Computed values

ordered Mg0.75Cd0.125Zn0.125O in C2/m was studied in PBE+D3(BJ), where its calculated minimum direct energy gap equals 2.624 eV. Within PBE+U, NiCuLiF4 in Imma is found to have an average volume per atom of 12 Å3/atom. Within DFT-PBE, ordered Sn0.25Si0.25Ge0.5 in P3m1 (ε_[1-100] = +2.4%, uniaxial) is found to have a calculated bandgap energy of 0.0 eV. Experiment gives ZnO (wurtzite, P63mc) an electron mass of 0.28 m_e (isotropic). rock-salt ZnO in Fm-3m was studied in GLLB-SC, where its m_e* equals 0.22 m_0. Within r2SCAN+D3(BJ), TaMo2ReS8 in P2/m (at 3 GPa) is found to have an electronic density of states near the Fermi level (within about 0.4 eV) of 0.506 states/eV per atom. ordered Sc0.5In0.5N in R-3m was studied in PW91, where its hole effective mass m_h* harmonically averaged over directions equals 0.421 m_0. Experiment gives Cu (Fm-3m) at ambient pressure a plasma energy of 9.3 eV (optical constants). Cu (under 6 GPa pressure) was studied in DFT-PBEsol, where its electronic density of states near the Fermi level (within about 0.2 eV) equals 0.290 states/eV per atom, its mean magnitude of the group velocity on the Fermi surface equals 11.08 10⁵ m/s, its Drude plasma energy ħω_p averaged over directions equals 9.261 eV and its product of resistivity and electron mean free path, averaged over directions equals 6.391 10⁻¹⁶ Ω m². Within PET-MAD-S 1.6+D3(BJ) (machine-learned potential), ordered In0.5Ga0.25Al0.25As in Pmm2 is found to have a formation enthalpy of -0.4 eV/atom.